Simulation summary

a shorted capacitor of (0001)-oriented wurtzite-type GaN with (001)-oriented, MoO₂-terminated SrMoO₃ electrodes (8 cation planes thick, cubic perovskite SrMoO3 strained to fit the film, abrupt single-domain model) was studied in r2SCAN+rVV10 (remark: not checked against measurements; a band edge is near the Fermi level in r2SCAN+rVV10, so carriers may spill into the film), where its P⊥(mid-film)/P⊥(bulk) equals 98 %.
Within LDA + Kubo-Greenwood on PBEsol geometries, randomly distributed substitutional Zr on Al sites in cubic aluminum (Al) (#225) (12.0 per 100 lattice sites, atoms at rest, averaged over directions) is found to have a residual (zero-temperature) resistivity of 66.9 uOhm cm and a concentration-normalised residual resistivity of the defects of 5.6 μΩ cm per % of sites.
CH3C(CH)N adsorbed on Co/Si-terminated CoSi2(110) was studied in optB88-vdW//rev-vdW-DF2 (remark: the same calculation in rev-vdW-DF2 missed its lab check), where its formation energy E_f with respect to gaseous CH₄, NH₃ and H₂ equals 2.16 eV.
the gas-phase ligand exchange via proton transfer PtF₆ + HN(CH₃)₂ → Pt(N(CH₃)₂)F₅ + HF was studied in transition-state theory with Eckart tunneling on PBE0-D3(BJ)//ωB97X-D3(BJ) (remark: the same calculation in ωB97M-V missed its lab check on rates; in ωB97M-V at 300 °C it's limited by collisions, so only an upper bound; needs a change of spin, so may be far slower; overstated, as the saddle lies below the reactants; strong spin-orbit coupling is left out), where its log10 of the high-pressure-limit rate constant (cm³ molecule⁻¹ s⁻¹) for the triplet pathway at 100 °C equals -9.5, its log10 of the high-pressure-limit rate constant (cm³ molecule⁻¹ s⁻¹) for the triplet pathway at 200 °C equals -9.4, its log10 of the high-pressure-limit rate constant (cm³ molecule⁻¹ s⁻¹) for the triplet pathway at 300 °C equals -9.4 and its log10 of the high-pressure-limit rate constant (cm³ molecule⁻¹ s⁻¹) for the triplet pathway at 400 °C equals -9.3.
Within PBEsol on rescaled r2SCAN geometries (VASP), substitutional N on the Si site at the (111) extrinsic stacking fault in cubic silicon (Si) (#227) (charge 0, with its carrier, as in a heavily doped crystal) (remark: not checked against measurements) is found to have an E_seg at the site nearest the fault plane, negative for binding of -0.052 eV and a minimum segregation energy among sites near the fault, negative if attractive of -0.064 eV.
Ba on In's site in wurtzite InN (P63mc) was studied in DFT (r2SCAN), where its Bader charge of the Ba atom in charge state 0 equals 1.38 e.
thermal ALD of MoSi2 on Si-terminated hexagonal MoSi2(10-11) from MoO2Br2, then SiH2I2 (doses: 10 Pa for 2 s then 100 Pa for 10 s, with 5 s purges) was studied in a mean-field microkinetic model on optB88-vdW//rev-vdW-DF2 (worse than guessing on published processes) (remark: this model missed its lab check; some by-products' volatility is assumed; saturation is unsure, as dense layers rebuild the surface; no growth of MoSi2, with solid SiO2 favoured; that may be false, as this functional puts deposition too far uphill), where its net Mo loading per cycle at T = 100 °C equals 0.00 atoms/nm², its net Si loading per cycle at T = 100 °C equals 0.0077 atoms/nm², its net Mo loading per cycle at T = 400 °C equals 0.00 atoms/nm² and its net Si loading per cycle at T = 400 °C equals 0.00 atoms/nm².
Within DFT (r2SCAN), S on C's site next to interstitial F in 4H-SiC (P63mc) (4H polytype, charge -1, on the C site with 4 Si at 1.88 to 1.90 Å) (remark: such values missed their lab check; the frozen core may make Si's shifts 10 to 20% too large) is found to have an initial-state Si 2p core-level shift ΔEB with respect to the perfect crystal for the atom at 1.7 Å from the defect centre of 0.51 eV, an initial-state contribution to the Si 2p XPS binding-energy shift from the pristine crystal, averaged over 2 atoms 2.2 Å from the defect centre of 0.29 eV, an initial-state contribution to the Si 2p XPS binding-energy shift from the pristine crystal, averaged over 2 atoms 2.8 Å from the defect centre of 0.04 eV, an initial-state Si 2p core-level shift ΔEB with respect to the perfect crystal for the atom at 3.1 Å from the defect centre of -0.09 eV, an initial-state Si 2p core-level shift ΔEB with respect to the perfect crystal for the atom at 3.4 Å from the defect centre of -0.72 eV and an initial-state Si 2p core-level shift ΔEB with respect to the perfect crystal for the atom at 4.4 Å from the defect centre of -0.46 eV.
HI adsorbed on the Si-terminated NbSi₂(10-12) surface pre-covered by 7.8 F nm⁻² (1.53 nm² cell) was studied in rev-vdW-DF2 (remark: the surface itself rearranges; the layer rearranges into a lower form than its reference), where its shortest I–Nb bond length between adsorbate and surface equals 3.16 Å and its internal I-H bond length of the adsorbate equals 1.64 Å.
Within r2SCAN ΔSCF, an O atom (neighbours Zn at 1.97 Å (which has 4 O), Zn at 2.06 Å (5 O), In at 2.17 Å (6 O), Zn at 2.41 Å (4 O); 2.59 Å from the defect) at an O vacancy with one H 2.6 Å away (charge -1; as H on metal; the missing O was bonded to 2 In and 1 Zn; the metals nearest to the vacant site are Zn at 1.7 Å, In at 1.7 Å, In at 1.9 Å, In at 3.2 Å and Zn at 3.7 Å) in amorphous InZnO_x (In/Zn = 1/2) (remark: not checked against measurements; a learned potential made the glass; metals trap two of the electrons, and in HSE06 such forms are almost never as stable as charge +1; without the cell's charged background, about 0.2 eV higher per unit of positive charge) is found to have an O 1s XPS binding energy shift vs. the mean over O atoms in the defect-free film of -0.67 eV.
Within HSE06 on r2SCAN geometries, a Ga atom (bonded to 4 O; 3.10 Å from the defect) at an O vacancy with one H 2.9 Å away (charge -1; as H on metal; the missing O was bonded to 2 In, 1 Ga and 1 Zn; the metals nearest to the vacant site are Ga at 1.6 Å, In at 1.9 Å, Zn at 2.3 Å, In at 2.3 Å and Zn at 3.0 Å) in amorphous In-Ga-Zn oxide (In:Ga:Zn = 2:1:1) (remark: such values missed their lab check; a learned potential made the glass; it may ionize in a larger cell; metals trap two of the electrons, and in HSE06 such forms are almost never as stable as charge +1) is found to have a ⁷¹Ga quadrupolar coupling constant C_Q of 13.7 MHz.
Within DFT (r2SCAN), an O vacancy–N complex near the amorphous Al₂O₃/bixbyite In₂O₃(001) interface (2.4 Å into the bixbyite In2O3 from interface 1) (remark: one site in one model; shallow levels aren't counted; the passivant doesn't stay bonded at the defect; the defect moves or rebonds away from this site; includes a wider rearrangement of the stack; a more oxidized form may be more stable) is found to have a net charge of the most stable defect state at EF − EV = 0 in bixbyite In₂O₃ of 5 e.
Within HISS, a near-interface C dangling-bond defect (three Si neighbors) in the polar-face SiO₂/4H-SiC stack after substitution of Al for the undercoordinated atom (0.9 Å into the 4H-SiC from interface 2, the C face, (000-1), of 4H-SiC against SiO2) (remark: one site in one model; one charge is only metastable; its depth differs with its charge; the same calculation in HSE06 missed its lab check) is found to have a -1/-2 CTL referenced to the 4H-SiC VBM of 4.03 eV.
t-phase ZrO₂ (space group P42/nmc) with 3.12 cation% Ge and 3.12 cation% Ce (stress-free, one quasi-random Zr30GeCeO64 cell) was studied in DFT-PBEsol (remark: not checked against measurements), where its ⟨ε∞⟩ equals 5.64.
Within rev-vdW-DF2, an isolated Sb adatom on the bare AlN(10-10) surface (remark: not checked against measurements) is found to have a ΔE_ads from the free atom (negative = exothermic) of -2.379 eV.
one Se atom on free-standing graphene with a trivacancy was studied in RPBE-D3(0) on r2SCAN+rVV10 geometries (remark: r2SCAN+rVV10 missed the one such barrier measured; bonds of the sheet break open; partly strain, at r2SCAN+rVV10's lattice constant), where its E(TS) − E(sheet) − E(free atom) for passage through the sheet equals -3.08 eV.